Simulation summary

Tl2AgMnBr6 [C2/m] | r2SCAN+U+rVV10 | resistivity × MFP, worst axis 126 ×10⁻¹⁶ Ω m² | spin polarisation of the current 100 %
As1 Ba1 H1 Sr1 [P63mc] | r2SCAN+rVV10 | valence-band separation Ev1 − Ev2 0.01 eV
Zr3Ni2In3 [P-62m] | r2SCAN | mean imaginary dielectric constant ε₂ due to interband transitions at wavelengths of 800 to 2500 nm 32
Fe5 Te4 [C2/m] | HSE06 | computed band gap 0.00 eV
Ag1 Cl5 Os1 [C2/c] | r2SCAN+rVV10 | Os–Cl nearest-neighbor distance 2.27 Å | Ag–Cl nearest-neighbor distance 2.49 Å
Ca3Ag8Sn [R3m] | r2SCAN | Ca-3d N(EF) per eV per Ca atom 0.30 | Ag-4d N(EF) per eV per Ag atom 0.032 | Sn-5s N(EF) per eV per Sn atom 0.041 | Sn-5p N(EF) per eV per Sn atom 0.46
Au4 Ca2 In1 Zn3 [P-4m2] | r2SCAN | C_abs/V of a small sphere in water (400–700 nm) 27 μm²/μm³ | C_abs/V of a small sphere in water (700–1350 nm) 2.9 μm²/μm³
Ge3 La10 Sb3 [P-62m] | r2SCAN | electron population outside the atomic regions per formula unit 0.12
Ba4 Cu3 O9 Ti1 [Pm-3n] | HSE06 | computed band gap 2.67 eV
Ac1 Bi2 O6 Rb3 [P-3m1] | r2SCAN | electric field gradient Vzz at O 7.65 ×10²¹ V/m² | asymmetry parameter of the electric field gradient at O 0.16 | O NQCC (absolute value) 4.73 MHz | highest-frequency O NQR line 1.41 MHz
beta-V4As3 | r2SCAN | bulk modulus B 107 GPa
F6 Li1 Na1 Tc1 [P-31c] | r2SCAN | magnetic moment 0.33 Bohr magnetons per atom
As1 Cs2 In1 [Amm2] | r2SCAN+rVV10 | ΔEf -0.48 eV per atom
C1 Ni1 Rh2 Zn1 [P4/mmm] | r2SCAN | Ni–C nearest-neighbor distance 1.86 Å | Rh–C nearest-neighbor distance 2.01 Å | Rh–Zn nearest-neighbor distance 2.74 Å
Ru1 Ta1 [Cmmm] | r2SCAN | imaginary dielectric function ε2 (interband only) at 0.5 eV 23 | imaginary dielectric function ε2 (interband only) at 0.75 eV 17 | imaginary dielectric function ε2 (interband only) at 1 eV 21 | imaginary dielectric function ε2 (interband only) at 1.25 eV 30 | imaginary dielectric function ε2 (interband only) at 1.5 eV 29 | imaginary dielectric function ε2 (interband only) at 2 eV 25
Bi3 Pt1 Te1 [P21/m] | r2SCAN+rVV10 | average Pt Bader charge -0.86 e | average Bi Bader charge 0.46 e | average Te Bader charge -0.54 e
BaMg4Sn3 [P4/mmm] | r2SCAN | intraband plasma frequency 1.31 eV | √⟨v_F²⟩ 4.31 ×10⁵ m/s | product of resistivity and mean free path 129 ×10⁻¹⁶ Ω m² | lowest free-carrier plasma energy 1.06 eV | largest principal value of ωp 1.42 eV | resistivity–mean free path product along the best axis 116 ×10⁻¹⁶ Ω m²
As3 Si1 Zn2 [Imm2] | r2SCAN (remark: metallic, and in good metals electrons carry most of the heat) | K/G 1.97 | longitudinal acoustic velocity 4.92 km/s | sound velocity vT (shear mode) 2.71 km/s | Debye velocity 3.02 km/s | characteristic Debye temperature Θ 323 K | minimum lattice thermal conductivity 0.74 W/(m K)
Ca3Mn(SO4)2(OH)6·3H2O [P63/mmc] | r2SCAN+U | VB1–VB2 splitting in the spin channel of the VBM 0.00 eV
Au1 Nb1 Ni4 [F-43m] | r2SCAN | electronic DOS at the Fermi energy 0.60 per eV per atom
Rb2 S2 Se2 U1 [Immm] | r2SCAN+rVV10 shifted to the HSE06 gap | computed absorption onset relative to the band gap 0.26 eV | photon energy at which the direct absorption coefficient reaches 10 μm⁻¹ 1.71 eV | α_dir(589 nm) 38 per μm | ideal PCE at 0.5 μm absorber thickness (direct transitions only) 26.1 %
BaCa4Au2 [P21/m] | r2SCAN | Ca–Au nearest-neighbor distance 3.02 Å | Ba–Au nearest-neighbor distance 3.26 Å
Cl1 Mn1 S2 Sb1 [C2/m] | r2SCAN shifted to the HSE06 gap | computed absorption onset relative to the band gap 0.47 eV | photon energy at which the direct absorption coefficient reaches 10 μm⁻¹ 3.02 eV | α_dir(589 nm) 0.00 per μm | ideal PCE at 0.5 μm absorber thickness (direct transitions only) 7.2 %
Mo1 O6 Sc1 Sr2 [C2/m] | r2SCAN+U | mn* at 2° to the bc-plane normal 0.68 m_0 | electron effective mass at 2° from the c axis 1.3 m_0 | effective electron mass in the b direction 1.3 m_0